Calculated properties

Task: estimate the HSE06 result for Hf-site Ta (6-fold site) in SnVHf10Sb4 (C2) (substituted fraction x = 1/20).
Answer: density of states N(E) averaged over approximately EF ± 0.4 eV 0.567 states/eV per atom

Q: What does LDA give for Sc-site Lu in Zn4ScCa (F-43m) (substituted fraction x = 1/4)?
A: The density of states N(E) averaged over approximately EF ± 0.4 eV is 0.563 states/eV per atom.

Task: estimate the r²SCAN result for a neutral In-on-Co antisite in Co2Ni2InSb (P-6m2) (36-atom cell) (remark: not the ground state).
Answer: density of states N(E) averaged over approximately EF ± 0.4 eV 0.517 states/eV per atom, spin polarisation near the Fermi level -45.11 % and maximum local spin moment 1.699 μ_B

Task: estimate the vdW-DF-C09 result for a neutral Pd-site vacancy (site 4 of 4) in AuPd9Ta2 (P4/mmm) (24-site supercell).
Answer: density of states N(E) averaged over approximately EF ± 0.4 eV 0.379 states/eV per atom

Q: What does HSE06 give for Sr substituting for La (11-fold site) in La5Ni5Cu2 (C2/m) (1 in 15)?
A: The density of states N(E) averaged over approximately EF ± 0.4 eV is 0.511 states/eV per atom.

Task: estimate the r2SCAN+D3(BJ)+SOC result for a neutral Al-on-Ga antisite in Au3GaAl2 (P21/m) (24-atom cell).
Answer: density of states N(E) averaged over approximately EF ± 0.4 eV 0.257 states/eV per atom

Q: What does LDA (VWN) give for Se substituting for S (site 4 of 8) in Ta2WSnS8 (P1) (1 in 16)?
A: The density of states N(E) averaged over approximately EF ± 0.4 eV is 0.361 states/eV per atom.

Task: estimate the HSE06 result for a neutral H interstitial in TiNb2WAl12 (Cmm2) (48-atom cell).
Answer: density of states N(E) averaged over approximately EF ± 0.4 eV 0.126 states/eV per atom

Q: What does r²SCAN give for Co8Ir3Fe3 (Cmmm)?
A: The density of states N(E) averaged over approximately EF ± 0.4 eV is 0.733 states/eV per atom, the spin polarisation near the Fermi level is -47.02 %, the maximum local spin moment is 3.124 μ_B and the mixing energy relative to Ir3Co4 and Fe3Co4 in the I4/mmm structure is -63.89 meV/atom.

Q: What does HSEsol give for Co-site Ru (next to 2 Co and 10 Cu) in Cu5PtCo2 (Cmmm) (substituted fraction x = 1/8)?
A: The density of states N(E) averaged over approximately EF ± 0.4 eV is 0.272 states/eV per atom, the spin polarisation near the Fermi level is -22.29 % and the maximum local spin moment is 2.393 μ_B.

Q: What does HSE06 give for C-site N in ScB2C (Pmma) (substituted fraction x = 1/8)?
A: The density of states N(E) averaged over approximately EF ± 0.4 eV is 0.189 states/eV per atom.

Task: estimate the r²SCAN result for Ni-site Al (site 3 of 4) in Ni4CoFe2 (R3m) (dopant: Al, 6.25%).
Answer: density of states N(E) averaged over approximately EF ± 0.4 eV 0.893 states/eV per atom, spin polarisation near the Fermi level -65.26 %, net spin magnetic moment per cell 38.39 μ_B and maximum local spin moment 2.817 μ_B